r²SCAN+rVV10 run on PbCdI4 (P21/c), (012) surface finished: specific surface energy = 0.18 J/m2
r²SCAN+rVV10 run on C8O15S (P2_1), (1 0 2)-oriented surface finished: specific surface energy = 0.13 J/m2
r²SCAN+U run on Al3MoO6 (R-3), (11-23) surface finished: specific surface energy = 1.95 J/m2
r²SCAN run on CoRe3Si4 (R3), (10-14)-oriented surface, without spin polarization finished: specific surface energy = 2.49 J/m2
r²SCAN run on ZnNiLa (P-62m), (10-10)-oriented surface, without spin polarization finished: specific surface energy = 1.09 J/m2
r²SCAN run on GaFe4Mn (P-1), (-2 2 1)-oriented surface finished: specific surface energy = 2.05 J/m2
r²SCAN+rVV10 run on IrSbTe (P2_13), (1 1 0)-oriented surface finished: specific surface energy = 1.63 J/m2
r²SCAN+rVV10 run on Bi9Pb8Te9 (Imm2), (1 2 1)-oriented surface (remark: perhaps lowered by a distortion) finished: specific surface energy = 0.37 J/m2
r²SCAN run on AlAg2Zr2 (P4/mbm), (2 2 1)-oriented surface finished: specific surface energy = 1.50 J/m2
r²SCAN run on Li4Ba3SrP4 (P-3m1), (11-28) surface finished: specific surface energy = 0.72 J/m2
r²SCAN+rVV10 run on In2SbSe2 (P-3m1), (0001) surface finished: specific surface energy = 0.13 J/m2
r²SCAN run on Cs16Ag8Bi7AuCl48 (I4/mmm), (101) surface finished: specific surface energy = 0.20 J/m2